| Formula | Symmetry | Case | Method | Result |
|---|---|---|---|---|
| In₂Ga₅P₇ | R3m | +1.5% [11̄00] uniaxial strain | DFT-PBEsol | hole effective mass (harmonic mean over directions) 0.225 m_0; E_strain 1.692 meV atom⁻¹; longitudinal stress in uniaxial tension (+) or compression (−) 1.738 GPa |
| AgCdN | P63/mmc | - | PET-OMat-S (machine-learned potential) | volume 16.5 Å³/atom |
| Ta₃Al₅ | Pmmm | - | DFT-PBEsol | volume 16.0 Å³/atom |
| Nb₃CrCN₂ | I4mm | at a pressure of 6 GPa | AM05 | density of electronic states g(E) within roughly 0.2 eV on either side of the Fermi level 0.586 states/eV per atom; degree of spin polarisation around EF 20.57 %; largest local magnetic moment (spin contribution) 1.851 Bohr magnetons |